Simulation summary

With rev-vdW-DF2, we obtain for the band of the O-H stretch of hydrogen-bonded OH bonded to Si (one mode per cell) at the reacting site after the step O-HfCl3* + MeNH2 → O-HfCl2(NHMe)* + HCl (earlier: HfCl4 binds at O-H and loses Cl as HCl) on α-cristobalite SiO2(101) with 4.9 single silanols per nm² (1.6 nm² cell) (remark: not checked against measurements; the product may have lower forms) an out-of-plane IR intensity per cell of 270 km/mol.